InGaZnO4 in the amorphous state, O atom (bonded to 2 In, 1 Ga and 1 Zn; 2.78 Å from the defect) at interstitial H (charge +1; as a hydroxyl; nearest metals Ga at 2.6 Å, In at 2.6 Å, Zn at 2.6 Å, Zn at 2.9 Å and Ga at 3.2 Å)
functional: r²SCAN
remark: not checked against measurements; a learned potential made the glass; includes a lasting rearrangement of the glass; without the cell's charged background, about 0.2 eV higher per unit of positive charge; with the core hole its sign may differ
O 1s BE shift (initial state only) vs. mean O BE of the defect-free film: -0.44 eV
O 1s BE shift (initial state only, same atom, defective minus pristine): -0.59 eV